| Compound | Symmetry | System | Method | Remark | Work function φ [eV] |
|---|---|---|---|---|---|
| Hf4AlC2Se | P-6m2, no. 187 | (11-20) surface plane, 6.6-Å-thick slab | DFT (r2SCAN) | - | 3.46 |
| Sc3Ir2Co | P-3m1, no. 164 | (10-10) surface plane, 3.9-Å-thick slab | hybrid DFT (HSE06) | doubtful | 2.46 |
| Co2Pt2NiAl | - | slab model of the (010) surface, ~7 Å thick, indexed on the ordered crystal's axes, outermost Al replaced by Cu | DFT (r2SCAN) | - | 4.80 |
| Ta4ZnGaC2 | P-6m2, no. 187 | (11-20) surface plane, 7.7-Å-thick slab | HISS+SOC | - | 3.82 |
| MoCr4 | I4/m | (100) surface, 12.9 Å film | DFT-PBEsol | - | 4.46 |
| Hf3RuPd2 | - | slab model of the (110) surface, thickness ≈ 9 Å | hybrid DFT (HSE06) | - | 4.02 |
| MnCuGa | P-6m2, no. 187 | (11-20) surface plane, 10.2-Å-thick slab | DFT (r2SCAN) | - | 4.62 |
| Ba4Mg3Ag | P4/mmm, no. 123 | (110) surface plane, 14.8-Å-thick slab | DFT-PBEsol | - | 2.58 |